Simulation summary

an In2Bi2Se5(10-14) slab (P-3m1) was studied in r2SCAN+rVV10, where its γ_surf equals 0.49 J m-2.
a VBa2O4(012) slab (P21/c) was studied in DFT-r2SCAN, where its γ_surf equals 0.66 J m-2.
The (111) surface of V3CrIr4 (Cmmm) was studied in DFT-r2SCAN, where its γ_surf equals 2.80 J m-2.
an InMgBr3(001) slab (Pnma) was studied in r2SCAN+rVV10, where its γ_surf equals 0.18 J m-2.
a Ti3Y5N8(01-12) slab (R-3m) was studied in DFT-r2SCAN, where its γ_surf equals 1.06 J m-2.
Within DFT-r2SCAN, the (310) surface of NdZn3V4O12 (Im-3) is found to have a γ_surf of 1.28 J m-2.
Within DFT-r2SCAN, the (230) surface of Mg3MoN4 (Pmn21) is found to have a γ_surf of 1.33 J m-2.
Within DFT-r2SCAN, a BaAs2O6(010) slab (C2/c) is found to have a γ_surf of 0.63 J m-2.
Within r2SCAN+rVV10, a Ge3N4(10-12) slab (P31c) is found to have a γ_surf of 2.35 J m-2.
a ZrZnCuTe3(100) slab (C2/m) was studied in DFT-r2SCAN, where its γ_surf equals 0.24 J m-2.
a VZnBaF7(11-1) slab (P21/c) was studied in r2SCAN+rVV10, where its γ_surf equals 0.64 J m-2.
The (112) surface of HfTaAl6 (P4/mmm) was studied in DFT-PBEsol, where its γ_surf equals 1.80 J m-2.
Within DFT-r2SCAN, a pyrochlore Hf2Y2O7(331) slab is found to have a γ_surf of 1.30 J m-2.
Within DFT-r2SCAN, an ordered Ta0.5Nb0.5Al3(112) slab (P4/mmm) is found to have a γ_surf of 1.82 J m-2.
Within DFT-r2SCAN, a Nb5Te4(210) slab (I4/m) (remark: perhaps lowered by a distortion) is found to have a γ_surf of 0.40 J m-2.
Within r2SCAN+rVV10, a SbAsSe3(102) slab (Pnma) is found to have a γ_surf of 0.25 J m-2.